DFT results

We ran r2SCAN ΔSCF on N on O's site next to a vacancy of O in cubic Y2O3 in Ia-3 (charge +1, atom: Y with 1 N at 2.17 Å and 4 O at 2.18 to 2.31 Å, 2.2 Å from the defect) (remark: such values missed their lab check, which had only other elements) and found that its Y 3d XPS chemical shift vs. the equivalent site in the defect-free crystal is -0.43 eV, its Y 3d XPS chemical shift vs. the mean of all yttrium sites in the defect-free crystal is -0.45 eV, its Y 3d initial-state CLS vs. the equivalent site in defect-free bulk is -0.17 eV and its core-hole screening component of the yttrium 3d XPS chemical shift vs. the same crystallographic site in the defect-free crystal is -0.26 eV.